First-principles data

Task: estimate the r²SCAN+rVV10 result for a neutral tellurium vacancy in monoclinic Ag$_2$ZrTe$_3$ (C2/m) (at the Te-rich extreme).
Answer: formation energy 2.30 eV

Task: estimate the GGA-PBEsol result for Y2MgGe2 (P4/mbm).
Answer: density 5.31 g/cm³ and states at Fermi level 0.31 per eV per atom

Task: estimate the the study of a defect (r²SCAN+rVV10, against HSE06's band edges) result for a substitutional iron impurity at the indium site in tetragonal In$_2$SnTe (I$\bar{4}$2d).
Answer: defect's formation energy in mid-gap, under the growth that favours it 1.72 eV

Task: estimate the r²SCAN result for rhombohedral Y$_2$Mn$_5$Co$_{12}$ (R$\bar{3}$m).
Answer: largest atomic moment 3.53 μB, magnetisation 1.64 T, size of the spin polarisation at Fermi level 31 % and lead of parallel spins over the best other order 34 meV per magnetic atom

Q: What does r²SCAN+rVV10 give for tetragonal ordered Hg$_{0.5}$Cd$_{0.5}$Se (I$\bar{4}$2d)?
A: The density is 6.82 g/cm³, the energy above competing phases is 17 meV/atom and the cohesive energy is 2.34 eV/atom.

Q: What does r²SCAN+rVV10 give for the (111) double perovskite Ba$_2$NiWO$_6$ surface (remark: about 1.4 eV more on a face of like energy)?
A: The semilocal electron affinity is 1.51 eV and the semilocal ionisation energy is 4.55 eV.

Task: estimate the r²SCAN result for theta-Al$_2$O$_3$.
Answer: electronic permittivity by r2SCAN 2.97
When Al2O3 (phase not stated) is measured, the electronic permittivity is 3.1 (square of refractive index).

Q: What does r²SCAN give for hexagonal Y$_{27}$MgB$_{53}$ (P$\bar{6}$m2)?
A: The density is 4.98 g/cm³, the energy above competing phases is 40 meV/atom, the cohesive energy is 6.03 eV/atom and the states at Fermi level is 0.33 per eV per atom.